WMo2SnSe8 [P3m1]; DFT-LDA; density of states within about 0.4 eV of the Fermi level 0.231 states/eV per atom
Pb3Au2Zn2P4 [P-3m1], +1.2% shear strain between [11-20] and [0001]; HSE; density of states within about 0.4 eV of the Fermi level 0.146 states/eV per atom